DFT results

[LDA on r2SCAN+rVV10 geometries] free-standing (100) slab of polar orthorhombic (Pca21) HfO2 with 6 cation layers, polar axis [001], bare (1×2) slab, 2 Al on Hf sites and 1 oxygen vacancy per 51 Å², dopants in the 2nd cation layer (remark: not checked against measurements; the doped film is only metastable): solution energy relative to corundum and monoclinic HfO2 = 0.834 eV per Al, change in vacuum-level offset upon doping (face nearer the dopants minus far face) = -0.08 eV
[one-shot HSE06 on r2SCAN+rVV10 orbitals and geometries] substrate-free ZrO2 film 6 cation layers thick, cut parallel to the (-111) plane of the monoclinic P21/c crystal, bare, doped with 1 Al for Zr and 1 interstitial H per 44 Å² cell, dopants in the middle layers (remark: not checked against measurements): solution energy E_sol of Al from corundum and H2O, with release of monoclinic ZrO2 = 1.217 eV per Al